Calculations on ZrSeTe (space group P21/m) with r2SCAN-L yield a DOS within ~0.2 eV of E_F of 0.093 states/eV per atom.